DFT results

When InAl4As2Sb3 (Cm) (uniaxially strained by +2% along [010]) is calculated with CAM-B3LYP, the calculated smallest direct gap is 4.349 eV.